DFT results

With r2SCAN, we obtain for Zr4VC3N2 [R-3m] a N(E) within ~0.2 eV of EF of 0.243 states/eV per atom.
Calculations on a sheet of PdNb2Te6 with r2SCAN+rVV10 yield a N(E) within ~0.2 eV of EF of 0.252 states/eV per atom.
Calculations on V₂WSiGe₅ [No. 1] (uniaxial strain ε = -3.6% along [010]) with HSE06 yield a N(E) within ~0.2 eV of EF of 0.272 states/eV per atom, an E_strain of 19.26 meV per atom and a uniaxial tensile stress (negative in compression) of -12.37 GPa.
With HSE06+D3(BJ), we obtain for Hf₂TiTe₆ [No. 12] (-2% isotropic strain within the (100) plane) a N(E) within ~0.2 eV of EF of 0.157 states/eV per atom.
With PBEsol, we obtain for Mo3Co2NiSi3 [P3m1] (-1% uniaxial strain along [1-100]) a N(E) within ~0.2 eV of EF of 0.603 states/eV per atom, an E_strain of 0.373 meV per atom and a uniaxial tensile stress (negative in compression) of -0.962 GPa.
Calculations on Ga₂Al₂N₃P [No. 160] (+1% isotropic strain within the (0001) plane) with PBEsol yield a N(E) within ~0.2 eV of EF of 0.098 states/eV per atom, an E_strain of 1.715 meV per atom and a mean in-plane stress σ∥ (positive = tensile) of 2.386 GPa.
Calculations on Nb₆MoPd [No. 139] with vdW-DF-cx yield a N(E) within ~0.2 eV of EF of 0.802 states/eV per atom.
Calculations on Ti₂Pb₃ [No. 43] with mBEEF yield a N(E) within ~0.2 eV of EF of 0.772 states/eV per atom.
With WC, we obtain for CuTa₂Sb₃ [No. 115] a N(E) within ~0.2 eV of EF of 0.546 states/eV per atom.
With PBEsol, we obtain for FePd₂Ni [No. 139] a N(E) within ~0.2 eV of EF of 0.957 states/eV per atom, a mean Fermi speed of 2.661 10⁵ m/s, a DOS spin polarization near EF of -61.39 %, a largest local spin magnetic moment μ_spin of 3.065 μB, a magnetocrystalline anisotropy energy (positive for an easy axis) of -0.144 meV per atom and an E_MCA/V (easy axis positive) of -1.794 MJ/m³.
Calculations on FeAlSn [No. 107] (+0.75% isotropic strain within the (001) plane) with PBEsol yield a N(E) within ~0.2 eV of EF of 0.203 states/eV per atom, a mean Fermi speed of 5.686 10⁵ m/s, a DOS spin polarization near EF of 80.71 %, a largest local spin magnetic moment μ_spin of 1.181 μB, a magnetocrystalline anisotropy energy (positive for an easy axis) of 0.029 meV per atom and an E_MCA/V (easy axis positive) of 0.304 MJ/m³.
Calculations on Cr₃Re₄ [No. 139] with PBEsol yield a N(E) within ~0.2 eV of EF of 1.099 states/eV per atom.
Calculations on CuAu₂AgIn₂ [No. 160] with r2SCAN+rVV10 yield a N(E) within ~0.2 eV of EF of 0.381 states/eV per atom.
Calculations on Hf₃TiP₄ [No. 156] with LDA yield a N(E) within ~0.2 eV of EF of 0.297 states/eV per atom.
Calculations on Sc₄Pd₂AgIn [No. 166] (+1% (112̄0) biaxial strain, out-of-plane dimension fixed) with PBEsol yield a N(E) within ~0.2 eV of EF of 0.730 states/eV per atom, an E_strain of 2.422 meV per atom and a mean in-plane stress σ∥ (positive = tensile) of 2.141 GPa.
With LDA, we obtain for Hf2Ni3CuAl2 [P3m1] (at 9 GPa) a N(E) within ~0.2 eV of EF of 0.449 states/eV per atom.